Simulation summary

According to rev-vdW-DF2, NiCp(NO) adsorbed on Ni/Si-terminated NiSi(111) precovered with 2.6 H per nm² (1.16 nm² cell) has a nearest-neighbour Ni_ads–Si_surf distance of 2.33 Å, a shortest adsorbate-surface Ni-Ni bond length of 2.48 Å, a nearest-neighbour N_ads–Si_surf distance of 1.77 Å, a nearest-neighbour N_ads–Ni_surf distance of 2.07 Å, a nearest-neighbour O_ads–Si_surf distance of 1.72 Å and a largest Ni-C bond length inside the adsorbate of 2.15 Å.